DFT results

Cl elimination from SiCl₃N(C(CH₃)(NCH(CH₃)₂))(CH(CH₃)₂)* on Ni/Si-terminated NiSi(010), lattice axes ordered b < a < c, yielding SiCl₂N(C(CH₃)(NCH(CH₃)₂))(CH(CH₃)₂)* + Cl* was studied in harmonic transition-state theory on rev-vdW-DF2 (remark: this method missed its lab check on barriers; a lower, chelated state may have been missed), where its log10 k_fwd (s⁻¹) at 200 °C equals 6.3, its log10 k_fwd (s⁻¹) at 300 °C equals 7.3 and its log10 k_fwd (s⁻¹) at 400 °C equals 8.1. a vacant N site close to the coherent, pseudomorphic Al₀.₅Ga₀.₅N/GaN(0001) interface (6.0 Å into the Al₀.₅Ga₀.₅N from interface 1, the Ga-face (0001) of GaN against Al₀.₅Ga₀.₅N, site bonded to 2 Al + 2 Ga) was studied in HSE06 (remark: one site in one model; one charge is only metastable; this method missed its lab check), where its Et − Ev (0/-1), Al₀.₅Ga₀.₅N equals 3.89 eV and its (0/-1) charge transition level below the CBM of Al₀.₅Ga₀.₅N equals 0.26 eV.